monoclinic ordered Hf$_{0.25}$Zr$_{0.5}$Ti$_{0.25}$O$_{2}$ in No. 3, N on the O site (site 2 of 4), 1 in 32 | PBEsol | energy of substitution 5.57 eV
triclinic Sb$_{2}$STe$_{2}$ in No. 1, Sn on the Sb site (site 4 of 6), 1 in 12 | MACE-MPA-0+D3(BJ) (machine-learned potential) | energy of substitution -0.34 eV